Computed values

rev-vdW-DF2 predicts that Mo(C6H6)2 adsorbed on Mo(321) precovered with 6.6 CO per nm² (1.67 nm² cell) (remark: a bond is so stretched that an adsorbate may be little more than its pieces) has a shortest molybdenum-molybdenum bond from adsorbate to surface of 2.53 Å, a minimum bond length from adsorbed-species carbon to surface molybdenum of 2.17 Å, a longest intra-adsorbate C-C bond length of 1.52 Å and a longest intra-adsorbate Mo-C bond length of 2.52 Å.